| Crystal | Symmetry | Theory | Remark | Result |
|---|---|---|---|---|
| Mg2InCr3S8 | No. 166 | r²SCAN | - | largest atomic moment 2.79 μB; magnetisation 0.00 T; lead of parallel spins over the best other order -7 meV per magnetic atom |
| CaNi2O4 | Imma | r2SCAN+U | the magnetic order is undecided | largest atomic moment 1.66 μB; magnetisation 0.30 T; lead of parallel spins over the best other order 0.0 meV per magnetic atom |
| NiPt3 | No. 139 | PBEsol | - | largest atomic moment 0.55 μB; magnetisation 0.22 T; size of the spin polarisation at Fermi level 29 %; lead of parallel spins over the best other order 10 meV per magnetic atom |
| NaEu2O3 | No. 71 | r²SCAN | - | largest atomic moment 6.34 μB; magnetisation 1.66 T; size of the spin polarisation at Fermi level 100 %; lead of parallel spins over the best other order 11 meV per magnetic atom |